{"formula": "BaZnBi3", "sg": "Pmn21", "xc": "r2SCAN+rVV10", "perceptual lightness L*": 77, "CIE a*": 1, "b* value": 5, "C* (CIELAB color)": 5}
{"formula": "TiNi6In", "sg": "P4/mmm", "xc": "r2SCAN", "perceptual lightness L*": 84, "CIE a*": 2, "b* value": 4, "C* (CIELAB color)": 5}